Simulation summary

1. In2AlP2As (#156): GFN1-xTB (tight binding) shear modulus (Hill average) 21.68 GPa, Young's modulus (Hill average) 58.30 GPa, elastic constant C11 96.53 GPa, elastic constant C12 47.83 GPa, elastic constant C13 41.77 GPa, elastic constant C33 107.2 GPa
2. Ta6CN2 (P312): PET-OMAD-S (machine-learned potential) shear modulus (Hill average) 134.0 GPa, Young's modulus (Hill average) 343.9 GPa, elastic constant C11 426.9 GPa, elastic constant C12 170.6 GPa, elastic constant C13 189.1 GPa, elastic constant C33 427.6 GPa